Sc3Pt4Ga4 (Immm) / r2SCAN / Sc 3d partial density of states at the Fermi level per eV per Sc atom 0.93 / Pt 5d partial density of states at the Fermi level per eV per Pt atom 0.19 / Ga 4s partial density of states at the Fermi level per eV per Ga atom 0.046 / Ga 4p partial density of states at the Fermi level per eV per Ga atom 0.43
CGaTi2 (R3m) / r2SCAN / Ti 3d partial density of states at the Fermi level per eV per Ti atom 0.43 / Ga 4s partial density of states at the Fermi level per eV per Ga atom 0.028 / Ga 4p partial density of states at the Fermi level per eV per Ga atom 0.12 / C 2p partial density of states at the Fermi level per eV per C atom 0.023
BaCuSn4 (Cmcm) / r2SCAN / Ba 5d partial density of states at the Fermi level per eV per Ba atom 0.34 / Cu 3d partial density of states at the Fermi level per eV per Cu atom 0.089 / Sn 5s partial density of states at the Fermi level per eV per Sn atom 0.073 / Sn 5p partial density of states at the Fermi level per eV per Sn atom 0.40
Ni7GeSb2P2 (I4/mmm) / r2SCAN / Ni 3d partial density of states at the Fermi level per eV per Ni atom 0.41 / Ge 4s partial density of states at the Fermi level per eV per Ge atom 0.022 / Ge 4p partial density of states at the Fermi level per eV per Ge atom 0.25 / Sb 5s partial density of states at the Fermi level per eV per Sb atom 0.079 / Sb 5p partial density of states at the Fermi level per eV per Sb atom 0.34 / P 3p partial density of states at the Fermi level per eV per P atom 0.30
Ge7Y4 (C2221) / r2SCAN / Y 4d partial density of states at the Fermi level per eV per Y atom 0.42 / Ge 4s partial density of states at the Fermi level per eV per Ge atom 0.042 / Ge 4p partial density of states at the Fermi level per eV per Ge atom 0.15
AgAu4La5 (P4/mmm) / r2SCAN / La 5d partial density of states at the Fermi level per eV per La atom 1.01 / La 4f partial density of states at the Fermi level per eV per La atom 0.13 / Ag 4d partial density of states at the Fermi level per eV per Ag atom 0.065 / Au 5d partial density of states at the Fermi level per eV per Au atom 0.092
Hf2NbOZr (P4/mmm) / r2SCAN / Hf 5d partial density of states at the Fermi level per eV per Hf atom 0.43 / Zr 4d partial density of states at the Fermi level per eV per Zr atom 0.46 / Nb 4d partial density of states at the Fermi level per eV per Nb atom 0.82 / O 2p partial density of states at the Fermi level per eV per O atom 0.025
Y2AgZn3Ga4 (P-4m2) / r2SCAN / Y 4d partial density of states at the Fermi level per eV per Y atom 0.66 / Ag 4d partial density of states at the Fermi level per eV per Ag atom 0.074 / Zn 3d partial density of states at the Fermi level per eV per Zn atom 0.016 / Ga 4s partial density of states at the Fermi level per eV per Ga atom 0.037 / Ga 4p partial density of states at the Fermi level per eV per Ga atom 0.33
CRh3Zn (Pm-3m) / r2SCAN / Rh 4d partial density of states at the Fermi level per eV per Rh atom 1.07 / Zn 3d partial density of states at the Fermi level per eV per Zn atom 0.005 / C 2p partial density of states at the Fermi level per eV per C atom 0.029
CePu3Br8 (C2/m) / r²SCAN+rVV10 / Ce 5d partial density of states at the Fermi level per eV per Ce atom 0.14 / Ce 4f partial density of states at the Fermi level per eV per Ce atom 1.81 / Pu 6d partial density of states at the Fermi level per eV per Pu atom 0.14 / Pu 5f partial density of states at the Fermi level per eV per Pu atom 0.094 / Br 4p partial density of states at the Fermi level per eV per Br atom 0.010
Ca2Pd (I4/mcm) / r2SCAN / Ca 3d partial density of states at the Fermi level per eV per Ca atom 0.46 / Pd 4d partial density of states at the Fermi level per eV per Pd atom 0.094
Mn2NRh (R-3m) / r2SCAN / Mn 3d partial density of states at the Fermi level per eV per Mn atom 0.39 / Rh 4d partial density of states at the Fermi level per eV per Rh atom 0.87 / N 2p partial density of states at the Fermi level per eV per N atom 0.16